1. Ba2Ca(BO3)2 (C2/m), Li atom occupying a Ca lattice site: r²SCAN with HSE06 band edges (remark: further charges may be stable) number of unpaired electrons (q = 0) 1, number of unpaired electrons (q = -1) 0.00
2. Tb3WO6(BO3) (P63), Be on B's site: r²SCAN with HSE06 band edges number of unpaired electrons (q = +1) 0.00, number of unpaired electrons (q = 0) 1, number of unpaired electrons (q = -1) 0.00
3. CdInPS (R3m), antisite P on the S sublattice: r²SCAN+rVV10 with HSE06 band edges number of unpaired electrons (q = 0) 1, number of unpaired electrons (q = -1) 0.00
4. stannite Cu2HgSiTe4, Cr atom occupying a Cu lattice site: r²SCAN+rVV10 with HSE06 band edges (remark: further charges may be stable) number of unpaired electrons (q = +1) 4, number of unpaired electrons (q = 0) 5
5. AuAsOS (P21), O vacancy, site 2a at 0.08 -0.08 0.47: r²SCAN with HSE06 band edges (remark: further charges may be stable) number of unpaired electrons (q = +2) 0.00, number of unpaired electrons (q = +1) 1, number of unpaired electrons (q = 0) 0.00
6. wolframite-type gallium orthotantalate, W atom occupying a Ta lattice site: r²SCAN with HSE06 band edges number of unpaired electrons (q = +1) 0.00, number of unpaired electrons (q = 0) 1, number of unpaired electrons (q = -2) 1, number of unpaired electrons (q = -3) 0.00
7. C13H8AgF3N2O3S2 (P-1), vacancy on the H sublattice, lattice site 2i, frac. coords [0.47, 0.64, 0.51]: r²SCAN+rVV10 with HSE06 band edges number of unpaired electrons (q = +1) 0.00, number of unpaired electrons (q = 0) 1, number of unpaired electrons (q = -1) 0.00
8. defect chalcopyrite zinc selenogallate, Mg atom occupying a Ga lattice site, on the 2c site with fractional coordinates (0, 0.5, 0.25): r²SCAN with HSE06 band edges (remark: further charges may be stable) number of unpaired electrons (q = 0) 1, number of unpaired electrons (q = -1) 0.00
9. hexagonal boron nitride, Be atom occupying a B lattice site: r²SCAN+rVV10 with HSE06 band edges (remark: further charges may be stable) number of unpaired electrons (q = 0) 1, number of unpaired electrons (q = -1) 0.00
10. BaMg3(CO3)4 (R32), Mg vacancy: r²SCAN with HSE06 band edges (remark: further charges may be stable) number of unpaired electrons (q = 0) 2, number of unpaired electrons (q = -1) 1, number of unpaired electrons (q = -2) 0.00
11. Li2Ba2SbAs (P-6m2), Ba vacancy: r²SCAN+rVV10 with HSE06 band edges (remark: further charges may be stable) number of unpaired electrons (q = -1) 1, number of unpaired electrons (q = -2) 0.00
12. rutile tin(IV) oxide, Si atom occupying a Sn lattice site: r²SCAN with HSE06 band edges number of unpaired electrons (q = +1) 1, number of unpaired electrons (q = 0) 0.00
13. CsAgO (I4/mmm), Cs vacancy: r²SCAN+rVV10 with HSE06 band edges (remark: further charges may be stable) number of unpaired electrons (q = 0) 1, number of unpaired electrons (q = -1) 0.00
14. orthorhombic zinc germanium dinitride, Li atom occupying a Zn lattice site: r²SCAN with HSE06 band edges (remark: further charges may be stable) number of unpaired electrons (q = 0) 1, number of unpaired electrons (q = -1) 0.00
15. Mg2CdZnO4 (I-42m), vanadium atom occupying a Mg lattice site: r²SCAN with HSE06 band edges (remark: further charges may be stable) number of unpaired electrons (q = +3) 0.00, number of unpaired electrons (q = +2) 1, number of unpaired electrons (q = +1) 2
16. Mg3BiN (Pm-3m), C atom occupying a Bi lattice site: r²SCAN with HSE06 band edges number of unpaired electrons (q = +1) 0.00, number of unpaired electrons (q = 0) 1, number of unpaired electrons (q = -1) 0.00
17. MoTe2 (P-6m2), interstitial Mo: r²SCAN+rVV10 with HSE06 band edges number of unpaired electrons (q = +2) 2, number of unpaired electrons (q = +1) 1, number of unpaired electrons (q = 0) 0.00
18. MgZn3O4 (Cm), vacancy on the Mg sublattice: r²SCAN with HSE06 band edges (remark: further charges may be stable) number of unpaired electrons (q = +2) 2, number of unpaired electrons (q = -1) 1, number of unpaired electrons (q = -2) 0.00
19. pectolite (NaCa2Si3O8(OH)), vacancy on the Ca sublattice, lattice site 2i, frac. coords [0.36, 0.42, 0.15]: r²SCAN with HSE06 band edges number of unpaired electrons (q = -1) 1, number of unpaired electrons (q = -2) 0.00
20. In3AlSb4 (P-43m), interstitial Sb: r²SCAN+rVV10 with HSE06 band edges number of unpaired electrons (q = +1) 0.00, number of unpaired electrons (q = 0) 1, number of unpaired electrons (q = -1) 0.00
21. Ca2Sb2S5 (P2_1/c), Sn atom occupying a Sb lattice site, Wyckoff 4e, x = 0.12, y = 0.74, z = 0.57: r²SCAN+rVV10 with HSE06 band edges number of unpaired electrons (q = +1) 0.00, number of unpaired electrons (q = 0) 1, number of unpaired electrons (q = -1) 0.00
22. Ag2MgSnS4 (I-4), Mn atom occupying a Sn lattice site: r²SCAN with HSE06 band edges (remark: further charges may be stable) number of unpaired electrons (q = +1) 2, number of unpaired electrons (q = 0) 3, number of unpaired electrons (q = -1) 4, number of unpaired electrons (q = -2) 5
23. CdZnTe2 (Cm), Zn vacancy, site 2a at 0.49 0 0.49: r²SCAN+rVV10 with HSE06 band edges number of unpaired electrons (q = +2) 0.00, number of unpaired electrons (q = 0) 0.00, number of unpaired electrons (q = -1) 1, number of unpaired electrons (q = -2) 0.00
24. 2H-copper indium oxide (P6_3/mmc), vacancy on the In sublattice: r²SCAN with HSE06 band edges (remark: further charges may be stable) number of unpaired electrons (q = -2) 1, number of unpaired electrons (q = -3) 0.00
25. In8As7P (F-43m), As self-interstitial: r²SCAN+rVV10 with HSE06 band edges number of unpaired electrons (q = +2) 1, number of unpaired electrons (q = +1) 0.00, number of unpaired electrons (q = 0) 1
26. Zn3BeSe4 (P-43m), Ni atom occupying a Zn lattice site: r²SCAN with HSE06 band edges number of unpaired electrons (q = +1) 3, number of unpaired electrons (q = 0) 2, number of unpaired electrons (q = -1) 1
27. lithium scandium oxide (I4_1/amd), C atom occupying an O lattice site: r²SCAN with HSE06 band edges number of unpaired electrons (q = +4) 0.00, number of unpaired electrons (q = +2) 0.00, number of unpaired electrons (q = +1) 3, number of unpaired electrons (q = 0) 2, number of unpaired electrons (q = -1) 1, number of unpaired electrons (q = -2) 0.00
28. C (Fd-3m), Te on C's site: r²SCAN with HSE06 band edges number of unpaired electrons (q = +2) 0.00, number of unpaired electrons (q = +1) 1, number of unpaired electrons (q = 0) 0.00, number of unpaired electrons (q = -1) 1
29. orthorhombic dibarium silicate (Pnma), O self-interstitial: r²SCAN with HSE06 band edges (remark: further charges may be stable) number of unpaired electrons (q = +1) 1, number of unpaired electrons (q = 0) 0.00, number of unpaired electrons (q = -2) 0.00
30. pyrochlore scandium pyrosilicate, O self-interstitial: r²SCAN with HSE06 band edges (remark: further charges may be stable) number of unpaired electrons (q = 0) 0.00, number of unpaired electrons (q = -1) 1, number of unpaired electrons (q = -2) 0.00
31. SrLaMgTaO6 (Pc), vacancy on the Sr sublattice: r²SCAN with HSE06 band edges number of unpaired electrons (q = +2) 2, number of unpaired electrons (q = -1) 1, number of unpaired electrons (q = -2) 0.00
32. tritin tetraoxide (P4_2/mbc), vacancy on the O sublattice, at (x, y, z) = (0.33, 0.83, 0.25), Wyckoff 8g: r²SCAN with HSE06 band edges (remark: further charges may be stable) number of unpaired electrons (q = +2) 0.00, number of unpaired electrons (q = +1) 1, number of unpaired electrons (q = 0) 0.00, number of unpaired electrons (q = -1) 1, number of unpaired electrons (q = -2) 0.00